First-principles data

formula & symmetry & functional & remark & maximum zone-center phonon frequency (no LO-TO splitting) [cm^-1] \\
\hline
Bi2Sb2S3Te3 & Cm & PET-OMAD-S+D3(BJ) (machine-learned potential) & without LO-TO splitting & 249 \\
InGa₂Al₂As₅ & #160 & PET-MAD-S 1.6 (machine-learned potential) & without LO-TO splitting & 378 \\
ZrSnS₄ & #10 & PBE+D3(BJ) & without LO-TO splitting & 328 \\
HfTiGeSi₃ & #5 & SevenNet-l3i5 (machine-learned potential) & without LO-TO splitting & 385 \\